Computed values

We ran PET-MAD-S 1.6 (machine-learned potential) on ScCuAu3Sn in R3m (remark: doubtful: the cell and its end members may not have kept one structure) and found that its energy of mixing from ScCu4Sn and ScAu4Sn in the F-43m structure is -44.06 meV/atom.
When ScCu2Au2Sn in Imm2 is calculated with GAM (remark: doubtful: the cell and its end members may not have kept one structure), the energy of mixing from ScCu4Sn and ScAu4Sn in the F-43m structure is -10.20 meV/atom.
We ran LDA (VWN) on ScCu3AuSn in R3m (remark: doubtful: it includes the strain energy of another functional's geometry) and found that its energy of mixing from ScCu4Sn and ScAu4Sn in the F-43m structure is -30.02 meV/atom.